DFT results

- ligand exchange between Ir(CH$_{2}$CHCH$_{2}$)(CO)$_{3}$ and SiH$_{3}$N(CH$_{3}$)$_{2}$ to give Ir(N(CH$_{3}$)$_{2}$)(CO)$_{3}$ and SiH$_{3}$CH$_{2}$CHCH$_{2}$ in the gas phase: ωB97X-D3(BJ) d(Ir–N) of the new bond in the first product 1.98 Å, Mayer bond order of the new Ir-N bond in the first product 0.78, Hirshfeld partial charge on the Ir atom of the first product 0.05 e, length of the new silicon–carbon bond in the second reaction product 1.88 Å, Mayer bond index for the Si-C bond formed in the second product 1.03, Hirshfeld atomic charge of Si in the second reaction product 0.31 e